Within DFT (r2SCAN), LiHf2Al9 in P4/mmm is found to have an imaginary part of the dielectric constant due to interband transitions at 0.5 eV of 60, an imaginary part of the dielectric constant due to interband transitions at 0.75 eV of 45, an imaginary part of the dielectric constant due to interband transitions at 1 eV of 44, an imaginary part of the dielectric constant due to interband transitions at 1.25 eV of 32, an imaginary part of the dielectric constant due to interband transitions at 1.5 eV of 29 and an imaginary part of the dielectric constant due to interband transitions at 2 eV of 29.
Sc6NiRh5 in Immm was studied in DFT (r2SCAN), where its ρλ figure of merit along the worst transport axis equals 17.6 ×10⁻¹⁶ Ω m².
Sr2ScPaS6 in P2_1/c was studied in r2SCAN+rVV10, where its distance to the convex hull equals 0.0 meV/atom, its cohesive energy (E_coh) equals 5.55 eV per atom, its calculated density equals 4.35 g/cc and its formation energy with SOC equals -2.220 eV per atom.
Within DFT (r2SCAN), ScIn2 in Cmmm is found to have an imaginary part of the dielectric constant due to interband transitions at 0.5 eV of 62, an imaginary part of the dielectric constant due to interband transitions at 0.75 eV of 49, an imaginary part of the dielectric constant due to interband transitions at 1 eV of 40, an imaginary part of the dielectric constant due to interband transitions at 1.25 eV of 29, an imaginary part of the dielectric constant due to interband transitions at 1.5 eV of 32 and an imaginary part of the dielectric constant due to interband transitions at 2 eV of 25.
Ti2Mn2Ir2GaGe in P-4m2 was studied in DFT (r2SCAN), where its calculated E_gap with SO coupling equals 0.00 eV.
Within DFT (r2SCAN), cesium zirconate (Cs2ZrO3) in Cmcm is found to have a second-order elastic constant C44 of 28.3 GPa, a second-order elastic constant C55 of 9.0 GPa and a second-order elastic constant C66 of 14.6 GPa.
Within DFT (r2SCAN), Nb3Fe8Ni in R3m is found to have a ρλ figure of merit along the worst transport axis of 20.6 ×10⁻¹⁶ Ω m² and a transport spin polarization Pt of 25 %.
Zr4Ga3 in P6/mmm was studied in DFT (r2SCAN), where its average Bader volume of Zr equals 18.4 Å^3 and its average Bader volume of Ga equals 20.2 Å^3.
Cs3NdDy2Te6 in C2/m was studied in r2SCAN+rVV10, where its hole effective mass along the a axis equals 0.38 m_e, its hole effective mass along the b axis equals 0.38 m_e and its hole effective mass mh* normal to the (001) plane equals 2.6 m_e.
Within r2SCAN+rVV10, CeBr2Cl2 in P2/c is found to have a Cl 3p-band center vs. VBM (occupied states) of -2.26 eV.
Within DFT (r2SCAN), Dy3Cu4Ge4 in Immm is found to have a plasma frequency of 3.20 eV, a r.m.s. Fermi speed of 6.11 ×10⁵ m/s, a ρ0 × λ of 30.9 ×10⁻¹⁶ Ω m², a lowest plasma frequency ωp of 2.54 eV, a max. plasma freq. of 3.91 eV and a ρ0λ along the best axis of 22.3 ×10⁻¹⁶ Ω m².
BaMgIn2Ga in I-4m2 was studied in DFT (r2SCAN), where its color coordinate L* equals 82, its color coordinate a* equals 2, its CIELAB b* equals 1 and its C* value in CIELAB color space equals 3.
NaBaCrF6 in P312 was studied in r2SCAN+U, where its in-plane (ab) hole effective mass equals 44 m_e and its c-axis hole mass mh,c equals 33 m_e.
RaVF6 in C2/m was studied in r2SCAN+U, where its principal EFG component Vzz at the Ra site equals 9.26 ×10²¹ V/m², its EFG asymmetry parameter η at the Ra site equals 0.79, its principal EFG component Vzz at the V site equals 11.7 ×10²¹ V/m², its EFG asymmetry parameter η at the V site equals 0.38, its absolute value of the nuclear quadrupole coupling constant of vanadium equals 14.7 MHz and its highest nuclear quadrupole resonance frequency of vanadium equals 3.10 MHz.
Within DFT (r2SCAN), Sc3NiIr2Al3 in P-62m is found to have a principal EFG component Vzz at the Sc site of 1.93 ×10²¹ V/m², an EFG asymmetry parameter η at the Sc site of 0.98, an absolute value of the nuclear quadrupole coupling constant of scandium of 10.3 MHz, a highest nuclear quadrupole resonance frequency of scandium of 1.97 MHz, a principal EFG component Vzz at the Al site of -0.69 ×10²¹ V/m² and an EFG asymmetry parameter η at the Al site of 0.01.
Within DFT (r2SCAN), Hf3CuAl3Ge2 in P-62m is found to have a hafnium 5d occupation number per atom of 3.3, an occupied Hf 5d band centre relative to EF of -2.85 eV, a copper 3d occupation number per atom of 9.6, an occupied Cu 3d band centre relative to EF of -4.67 eV, an aluminum 3p occupation number per atom of 2.3 and an occupied Al 3p band centre relative to EF of -4.43 eV.
Within hybrid DFT (HSE06), ordered Mg0.25Hg0.75Te in Pmn2_1 is found to have a calculated band gap Eg of 0.83 eV.
Pt5Al3 in Pbam was studied in DFT (r2SCAN), where its density of electronic states at εF equals 0.29 per eV per atom.
ErRu2P2 in I4/mmm was studied in DFT (r2SCAN), where its second-order elastic constant C11 equals 351 GPa, its second-order elastic constant C12 equals 137 GPa, its second-order elastic constant C13 equals 105 GPa, its second-order elastic constant C33 equals 286 GPa, its second-order elastic constant C44 equals 95.0 GPa and its second-order elastic constant C66 equals 158 GPa.
Within DFT (r2SCAN), CaY2Zn6 in P6/mmm (remark: metallic, and in good metals electrons carry most of the heat) is found to have a Pugh ratio (K/G) of 1.69, a longitudinal sound velocity of 4.55 km/s, a transverse wave speed cT of 2.62 km/s, a mean sound velocity vm of 2.91 km/s, a ΘD of 317 K and a κL,min of 0.73 W m⁻¹ K⁻¹.
Within DFT (r2SCAN), RaCeN2 in P6_3/mmc is found to have an in-plane (ab) hole effective mass of 1.1 m_e and a c-axis hole mass mh,c of 1.0 m_e.
Within r2SCAN+U, Cs2PuBr4F2 in P-1 is found to have a minimum Pu–F interatomic distance of 2.10 Å, a minimum Pu–Br interatomic distance of 2.80 Å and a minimum Cs–F interatomic distance of 3.10 Å.
Within DFT (r2SCAN), Sc2Cr3Si4 in P2_1/c is found to have a magnetization of 0.19 T and a degree of spin polarisation at the Fermi energy of -14 %.
CuAgZn6 in P-6m2 was studied in DFT (r2SCAN), where its 3d-projected local density of states at the Fermi level per eV per copper atom equals 0.063, its 4d-projected local density of states at the Fermi level per eV per silver atom equals 0.031 and its 3d-projected local density of states at the Fermi level per eV per zinc atom equals 0.005.